Simulation summary

[LAK with a full core hole on r²SCAN geometries] reduced-density amorphous InGaZnO4 (ρ = 5.24 g cm⁻³), O atom (neighbours Ga at 1.83 Å (which has 4 O), In at 2.08 Å (5 O), Zn at 2.18 Å (4 O), In at 2.36 Å (6 O)), defect-free quenched configuration #3, spectral broadening 1 eV, measured ZnO peak used as the energy calibration standard (remark: not checked against measurements; a learned potential made the glass): O K-edge σ_abs at peak 1 of 3 = 0.84 Mb, O K-edge absorption cross section at the 2nd of 3 peaks = 0.73 Mb, O K-edge absorption cross section at the 3rd of 3 peaks = 0.77 Mb